First-principles data

LDA on r²SCAN+rVV10 geometries run on freestanding (101)-oriented tetragonal Hf0.5Zr0.5O2 (P42/nmc) thin film with a thickness of 5 cation layers, hkl relative to a 3.6 Å × 3.6 Å × 5.2 Å cell, alternating Hf and Zr cation planes, each surface covered with 1 HF per 45 Å² cell (remark: not checked against measurements; the bare film is only metastable) finished: [E(slab + n HF) − E(bare slab) − n E(HF)]/n = -2.539 eV
LDA on r²SCAN+rVV10 geometries run on a free-standing (011) film of 8 cation layers cut from polar orthorhombic (Pca21) HfO2, polar axis c, with 1 × (OH⁻ added on the positive face and H⁺ added on the negative face) per 37 Å² cell (remark: not checked against measurements; the bare film is only metastable) finished: reaction energy relative to the bare film per pair of charges added to the surfaces, with uptake of H2O (negative if favorable) = -3.119 eV
one-shot HSE06 on r²SCAN+rVV10 orbitals and geometries run on polar o-phase (Pca21) ZrO2 (100) film with 6 layers of metal ions and vacuum on both sides, top and bottom surfaces each with 2 adsorbed NH3 per 26 Å² cell, polar direction c (remark: not checked against measurements; the bare film is only metastable) finished: [E(slab + n NH3) − E(bare slab) − n E(NH3)]/n = -0.650 eV